Simulation summary

r2SCAN predicts that neutral interstitial P in Ir2P in Fm-3m (24-atom cell, P-rich growth conditions) has a formation enthalpy of 2.49 eV.
SevenNet-l3i5 (machine-learned potential) gives a neutral F interstitial in MgZnO2 in R-3m (28-atom cell, from the pure elements) (remark: doubtful) a formation enthalpy of 0.75 eV.
MACE-MPA-0 (machine-learned potential) predicts that a neutral P vacancy in marcasite-type RuP2 in Pnnm (24-atom cell, Ru-rich) has a formation enthalpy of 2.19 eV.
r2SCAN gives the neutral Ag vacancy (13-fold site) in SnNiAg2 in P4/nmm (32-atom cell, μ_i = μ_i(pure element)) a formation enthalpy of 0.48 eV.